When the yttrium scandium bromide YScBr3 (space group C2/m, #12) is calculated with HSE06+D3, the volume per atom is 27.0 Å³ per atom.